{"formula": "adsorbed Mo monomer on a pseudomorphic Nb double layer on Ta(110)", "xc": "r2SCAN+rVV10", "remark": "the added element's arrangement is assumed", "d(ad–Nb), shortest, most stable site [angstrom]": 2.40, "height above the topmost atom of the clean surface at the most stable adsorption site [angstrom]": 1.63, "Bader charge in the most favourable adsorption site [e]": -0.50, "adatom spin moment magnitude (Hirshfeld) at the preferred adsorption site [μB]": 0.00}